Computed values

Formula & Space group & System & Functional & Remark & Result \\
\hline
Mg2Cd3SSe4(11-20) & R3m & slab thickness = 4.2 Å & PET-MAD-S 1.6 (machine-learned potential) & - & surface energy γ 0.37 J/m² \\
In2Ga3AlAs6 & P-4m2 & tin-for-gallium substitution (Sn_{Ga}) (site 2 of 2), site fraction 1/6 & DFT-HSE06 & - & calculated largest energy gap near the Fermi level 0.650 eV; calculated ε(lowest unoccupied) − ε(highest occupied) 0.000 eV \\
Mg3Au2Ag2(0001) & R-3m & slab thickness = 13.4 Å & HISS & doubtful & electronic density of states near the Fermi level (within about 0.2 eV) 0.227 states/eV per atom \\
MgS & P42/mnm & - & DD-r²SCANH & - & calculated largest energy gap near the Fermi level 5.558 eV; calculated ε(lowest unoccupied) − ε(highest occupied) 5.558 eV \\
1T-TaS2 & P-3m1 & zinc-for-tantalum substitution (Zn_{Ta}), with 11.1% zinc & DFT (LDA) & - & electronic density of states near the Fermi level (within about 0.4 eV) 0.393 states/eV per atom \\
ScZrNi2 & Fm-3m & (110) surface, 11.1 Å film & r²SCAN+rVV10 & - & electronic density of states near the Fermi level (within about 0.2 eV) 0.799 states/eV per atom \\
Cd8S2O3SeTe2 & Pmm2 & - & DFT-PBEsol & - & ΔE_f -0.60 eV per atom \\
Sc2SbSe & Pnma & molybdenum-for-antimony substitution (Mo_{Sb}), site fraction 1/8 & SG4 & - & electronic density of states near the Fermi level (within about 0.4 eV) 0.490 states/eV per atom \\